{"formula": "BaCa2MgSi2O8", "sg": "P-3", "xc": "HSE", "calculated bandgap energy [eV]": 6.93}
{"formula": "monoclinic KTl2BS3", "sg": "#11", "xc": "an optimally tuned hybrid with spin-orbit coupling", "calculated bandgap energy [eV]": 2.01}
{"formula": "orthorhombic GdRhZn", "sg": "#62", "xc": "r²SCAN+rVV10", "bulk elastic modulus [GPa]": 110}
{"formula": "orthorhombic KNaBi2Ti4O12", "sg": "#38", "case": "(011) surface plane", "xc": "r²SCAN", "surface energy per unit area [J/m²]": 0.94}